Computed values

When a (11-20)-oriented surface of MgAs2O6 (space group P-31m, #162) (4.8 Å film) is calculated with r²SCAN, the ionization potential is 8.06 eV. We ran r²SCAN on a neutral vacancy on the lanthanum sublattice (V_La) (next to 3 Sn and 3 Te) in La6Sn2Te3S (space group P-1, #2) (36-atom cell) and found that its D(E) averaged from about 0.4 eV below to about 0.4 eV above E_F is 0.393 states/eV per atom.